Simulation summary

| compound | symmetry | system | theory | remark | electron affinity [eV] | experimental value |
|---|---|---|---|---|---|---|
| Cs3Bi2Cl9 | P321 | (10-11) surface, 10.8 Å film | PBEsol | - | 3.2 | - |
| Tl4InI5 | Immm | (010) surface, 6.9 Å film | PBEsol | - | 2.6 | - |
| tetragonal Hg1 Te5 Zn4(100) surface | I-4m2, No. 119 | 4.4 Å film | WC | - | 3.0 | - |
| In2O3 | R-3 | (11-20) surface, 8.3 Å film | PBEsol | - | 5.7 | In2O3 (Ia-3): electron affinity = 4.5 eV |
| trigonal Cd1 Se2 Te1 Zn2(11-20) surface | P3m1, No. 156 | 8.4 Å film | r2SCAN | - | 3.8 | - |
| tetragonal Cd1 Cl2 F2 Rb2(100) surface | I4/mmm, No. 139 | 6.9 Å film | HSE06 | - | 1.9 | - |
| trigonal In1 Sb1 Se3 | P3m1, No. 156 | freestanding sheet, 3 layers | LDA | doubtful | 4.5 | - |
| Cs2BaI4 | C2/m | (010) surface, 5.1 Å film | r2SCAN | - | 1.7 | - |
| monoclinic Bi2 Se1 Te2(010) surface | P2_1/m, No. 11 | 4.3 Å film | PBEsol | - | 4.5 | - |
| FeSeS | P21/c | (010) surface, 8.3 Å film | HISS | - | 3.9 | - |
| monoclinic Mo2 Se5 Te1 V1 | Cm, No. 8 | freestanding sheet, 1 layer | HSE06+D3(BJ) | doubtful | 5.1 | - |
| antifluorite lithium sulphide(110) surface | Fm-3m, No. 225 | 22.1 Å film | PBEsol | - | 2.1 | - |
| AgGaO2 | Pna21 | (100) surface, 10.9 Å film | HSE06 | - | 4.7 | - |
| CsRb4I5 | Immm | (100) surface, 7.8 Å film | HISS+SOC | - | 1.6 | - |
| monoclinic LiAs (lithium monoarsenide) | P2_1/c, No. 14 | (100) face, 10.2 Å film | LDA | - | 3.2 | - |
| monoclinic Au2 O1 Rb4(010) surface | C2/m, No. 12 | 8.7 Å film | PBEsol | - | 1.7 | - |
| SrTiO3 | P21/m | (010) surface, 5.8 Å film | HSE12s | - | 1.2 | SrTiO3 (Pm-3m): electron affinity = 3.9 eV |
| RbNa2H3 | Immm | (100) surface, 7.6 Å film | r2SCAN | - | 0.7 | - |
| trigonal Ge1 O6 Pb1 Te1(11-20) surface | P312, No. 149 | 5.1 Å film | r2SCAN+rVV10 | - | 3.6 | - |
| Ga2BAs2Sb | Imm2 | (100) surface, 5.8 Å film | LDA | - | 5.0 | - |
| CaAl2Si2-type BaMg2As2(11-20) surface | - | 6.7 Å film | HSE06 | - | 2.9 | - |
| monoclinic Ir1 P1 Sb1(010) surface | P2_1/c, No. 14 | 12.3 Å film | TM | - | 4.7 | - |
| Br6 Cu2 Mo1 | - | freestanding sheet | HSE06 | - | 6.1 | - |
| monoclinic Br5 Ca4 P1(010) surface | C2/m, No. 12 | 6.2 Å film | r2SCAN | - | 2.6 | - |
| Ba2TlPCl2 | P-6m2 | (11-20) surface, 8.9 Å film | PBEsol | - | 2.4 | - |
| orthorhombic F5 Rb2 Ti1(010) surface | Immm, No. 71 | 6.3 Å film | HSE06 | - | 2.1 | - |
| monoclinic O4 Sb1 Sc1(001) surface | P2_1/c, No. 14 | 5.3 Å film | r2SCAN+D3(BJ) | - | 4.4 | - |
| rhombohedral Mg1 S2(11-20) surface | R-3m, No. 166 | 3.9 Å film | r2SCAN+D4 | - | 3.8 | - |
| Sc2GaAlN4 | C2/m | (010) surface, 7.7 Å film | r2SCAN+SOC | - | 2.7 | - |
| Mg2Cd2S3Te | P3m1 | (11-20) surface, 4.2 Å film | HSE06 | - | 3.0 | - |
| monoclinic Ag1 Cs1 S3(010) surface | C2/c, No. 15 | 12.9 Å film | r2SCAN+D3(BJ) | - | 3.2 | - |
| Bi2InS4I | C2/m | (010) surface, 5.9 Å film | LDA | - | 4.4 | - |